Computed values

Within r²SCAN-D4/SMD//B3LYP-D4 with no outer waters, the aqueous conversion of [Ni(SO4)(OH)(H2O)4]⁻ (octahedral, triplet, ligand bound by 1 sulfuryl O) to [Ni(SO4)(OH)(H2O)3]⁻ (octahedral, triplet, ligand bound by 2 sulfuryl O) (balanced by liquid water; ligand, in any protonation state: sulfate) (remark: not checked against measurements) is found to have a standard Gibbs energy change at 25 °C of 7.5 kJ/mol.
the gas-phase dissociation CH3CHFCH3 → CH3CFCH3 + H (parent molecule: 2-fluoropropane) was studied in ωB97M-V//ωB97X-D3(BJ) (remark: not checked against measurements), where its bond dissociation energy at 0 K equals 4.12 eV.
the Σ17 (530)[001] symmetric tilt grain boundary in diamond-cubic Si was studied in HSE (remark: from thin grains and few k-points, so it can be tenths of an eV off), where its theoretical band gap equals 1.17 eV, its highest occupied level relative to the bulk valence band maximum equals -0.03 eV and its lowest empty level relative to the bulk conduction band minimum equals 0.00 eV.
Within r²SCAN+rVV10//rev-vdW-DF2, CCHCCHC on O-precovered Ru(0001) (9.8 O/nm²) (simulation cell of 1.02 nm² in the surface plane) (remark: the same calculation in rev-vdW-DF2 missed its lab check on clean surfaces; the layer rearranges into a higher form than its reference, and a lower one may exist) is found to have a formation energy (against CH4(g) and H2(g)) of 7.49 eV and a change in adsorption energy from the clean surface (positive if weaker) of 1.93 eV.
Within PBEsol ΔSCF on r²SCAN+rVV10 geometries, an F atom (bonded to C; one of 3 alike) of intact adsorbed CF4 on bare α-Al2O3(0001) (coverage 0.73 per nm²) (remark: not checked against measurements) is found to have a core-level F 1s binding-energy shift (relative to F bonded to C in gaseous CF4) of -0.13 eV.
Within RPBE, tantalum cluster (n = 2) on a bare TiC(100) substrate (most stable structure located, not reacted with the substrate) (remark: the same calculation in r2SCAN+rVV10 missed its lab check) is found to have a binding energy per atom against isolated adatoms (positive if bound) of 0.31 eV, an energy to detach one atom as an isolated adatom of 0.62 eV, an energy per atom relative to the bulk metal of 2.15 eV and a binding energy per atom against free atoms (positive if bound) of 5.33 eV.
a near-interface As dangling bond back-bonded to one Al, one Ga and one In in Al2O3/As-terminated In0.5Ga0.5As(001) (1.0 Å into the In0.5Ga0.5As from interface 2, the lower As-terminated (001) face of In0.5Ga0.5As against Al2O3, total charge 0, reaction: As-H → bare As + H in a nearby bond) was studied in r²SCAN + transition-state theory with a kT/h prefactor (remark: one path at one site in one model; the bonds that change differ from those named; the products have a lower arrangement; not checked against measurements), where its log10 of the zero-point-corrected reverse rate per second (at 125 °C) equals 5.2 and its log10 of the zero-point-corrected reverse rate per second (at 400 °C) equals 8.6.
The In_Zn defect in zinc oxide (q = +1, defect density 1×10²⁰ cm⁻³, without phonon-carrier scattering) was studied in HSE06 (partly with r²SCAN force constants) + T-matrix and Boltzmann transport (remark: the same calculation in r2SCAN missed its lab check on dopants that give free carriers), where its mean phonon-defect scattering rate from the mass change alone (1.5 THz) equals 0.66 ns⁻¹, its mean phonon-defect scattering rate from the mass change alone (2 THz) equals 3.2 ns⁻¹, its mean phonon-defect scattering rate from the mass change alone (3 THz) equals 27 ns⁻¹ and its mean phonon-defect scattering rate from the mass change alone (4 THz) equals 18 ns⁻¹.